Computed values

HfZr3Ni2Ge2Si2 (space group Cm, No. 8) by BEEF-vdW (remark: doubtful: it includes the strain energy of another functional's geometry) -> formation energy -0.82 eV per atom
ordered PbSe0.5Te0.5 (space group C2/m, No. 12) by r2SCAN+rVV10 (remark: doubtful: it includes the strain energy of another functional's geometry) -> formation energy -0.57 eV per atom
Zr12C6AsP2Se3 (space group P-62m, No. 189) by SevenNet-0 (machine-learned potential) -> formation energy -1.15 eV per atom
NiCu2Al (space group I-4m2, No. 119) by HSE (remark: doubtful: it includes the strain energy of another functional's geometry) -> formation energy -0.27 eV per atom
YGaO3 (space group R-3c, No. 167) by SCAN+rVV10 -> formation energy -3.05 eV per atom
AgSbS2 (space group P4mm, No. 99) by HSE (remark: doubtful: it includes the strain energy of another functional's geometry) -> formation energy -0.17 eV per atom; vs experiment: AgSbS2 (phase not stated): formation enthalpy -103 kJ/mol, or -0.267 eV/atom (298 K, EMF)
Al7P4Sb2As (space group P1, No. 1) by GGA-PBEsol -> formation energy -0.39 eV per atom
Pt8Cu (space group I4/mmm, No. 139) by GGA-PBEsol -> formation energy -0.05 eV per atom
Co4FeNi3 (space group P-6m2, No. 187) by GGA-PBEsol -> formation energy -0.01 eV per atom
Sc4IrCoNi2 (space group R-3m, No. 166) by BLYP (remark: doubtful: it includes the strain energy of another functional's geometry) -> formation energy -0.72 eV per atom
MgMn2O8 (space group P-3m1) by LDA (remark: doubtful: it includes the strain energy of another functional's geometry) -> formation energy -1.66 eV per atom
Fr5Br2I3 (space group C2/m) by GGA-PBEsol -> formation energy -1.69 eV per atom
LaSc2Al3 (space group P4/mmm, No. 123) by r2SCAN+SOC -> formation energy -0.45 eV per atom
NbAs2 (space group C2/m, No. 12) by GGA-PBEsol -> formation energy -0.60 eV per atom
ZrGeO4 (space group P4/nbm, No. 125) by HSE -> formation energy -2.62 eV per atom
Mg2HfGeO6 (space group R3) by GGA-PBEsol -> formation energy -2.72 eV per atom